Calculated properties

Calculations on Sr2CaTi3O9 [Pm] with r2SCAN shifted to the HSE06 gap yield a n at 589 nm along the indicatrix axis 20° from the crystallographic c axis of 2.27, a nb(589 nm) of 2.29 and a refractive index at 589 nm in a direction 20° from the a axis of 2.30.
Calculations on BaCaZn2 [Amm2] with r2SCAN yield a volume-normalized absorption cross section of a small nanosphere in water (400–700 nm) of 37 μm²/μm³ and a volume-normalized absorption cross section of a small nanosphere in water (700–1350 nm) of 7.0 μm²/μm³.